Calculated properties

crystal  case  method  remark  result
reaction Ru(CH2CHCHCH2)(PhEt)* → Ru(CH2CHCHCH2)* + PhEt* on Ru(0001) precovered with 7.5 NH per nm²  1.59 nm² cell, PhEt: ethylbenzene  rev-vdW-DF2  this method missed its lab check on clean surfaces' barriers; the layer has a lower arrangement that the search missed; the saddle has no imaginary mode on a rigid slab; the top lies below the separated reactants or products  transition-state energy referenced to the vapor-phase reactant -1.62 eV; change in transition-state energy from the clean surface, with both energies relative to the gas 1.65 eV
Mo(CH$_2$CHCHCH$_2$)$_3$* dissociation to Mo(CH$_2$CHCHCH$_2$)$_2$(CH$_2$CHCHCH)* + H* on NH/Mo(110) with 9.1 NH species/nm²  surface cell area 1.75 nm²  optB88-vdW//rev-vdW-DF2  the same calculation in rev-vdW-DF2 missed its lab check on clean surfaces' barriers; the layer has a lower arrangement that the search missed; the barrier may be too low, as DFT didn't follow the whole path; any barrier to entering the layer is left out  transition-state energy referenced to the vapor-phase reactant -0.41 eV